First-principles data

Task: estimate the GGA-PBEsol result for SnIn2Rh2 (P-3m1) (remark: without LO-TO splitting).
Answer: top zone-centre optical mode 200 cm⁻¹

Q: What does HSE06 give for Hf2ZrIn (P4/mmm)?
A: The N(E) within ~0.2 eV of EF is 0.629 states/eV per atom and the average electron speed at the Fermi level is 3.629 10⁵ m/s.

Task: estimate the GGA-PBEsol result for Al2GaN3 (P-3m1) (uniaxial strain ε = +2% along [11-20]).
Answer: average volume per atom 9 Å³ per atom

Q: What does PET-MAD-S 1.6 (machine-learned potential) give for Ag5Al (P4/mmm)?
A: The wavenumber of the lowest-lying optical phonon at the Brillouin zone centre (negative if imaginary) is 59.68 cm⁻¹.